Computed values

As-doped Σ3 (111)[1-10] symmetric tilt grain boundary of fcc Cu, one impurity atom per 0.66 nm² / RPBE (remark: the same calculation in r2SCAN missed its lab check) / segregation energy at the most stable site, relative to a substitutional site in bulk Cu (negative = favorable segregation): -0.01 eV